At the r2SCAN+rVV10 with HSE06 band edges level, the ZrSiO4 (100) (I41/amd)/ZnSnAs2 (101) (I-42d) interface shows a VBO (film relative to the substrate) of -4.23 eV and a CBO (film relative to the substrate) of 1.61 eV.

According to r2SCAN+rVV10, a film of InSe (0001) (R3m) on Pb3O4 (110) (Pbam) has a separation work of 0.25 J m⁻², a smallest cross-interface atomic separation of 3.14 Å and an interface dipole (ID) of 0.07 eV.

According to r2SCAN, NiTa/amorphous Al2O3 (remark: a learned potential made the glass) has a vacuum work function of the separated metal slab of 4.131 eV and a W_sep (unrelaxed) of 2.330 J m⁻².

At the r2SCAN+rVV10 level, K (110) on a TaB (101) substrate shows an ideal work of separation (W_sep) of 1.00 J m⁻², an adhesion energy W_ad (capped at twice the metal's surface energy) of 0.26 J m⁻², an angle of contact of 0 ° and an interface spacing of 2.59 Å.

According to r2SCAN+rVV10, a film of SrZnO2 (001) (Pnma) on ZrS2 (0001) (P-3m1) has a separation work of 0.89 J m⁻², a smallest cross-interface atomic separation of 2.12 Å and an interface dipole (ID) of -0.79 eV.

At the r2SCAN level, WRh3 on GaAs(001) shows an energy per unit interface area of 0.60 J m⁻².

At the r2SCAN level, WSi2 on Si(110), with segregated La shows an energy per unit interface area of 1.26 J m⁻².

According to HSE06 with r2SCAN's spin-orbit shift, a ZrNCl/MoSi2N4 heterobilayer has a calculated E_g(bottom layer) of 2.396 eV and a calculated E_g(top layer) of 2.881 eV.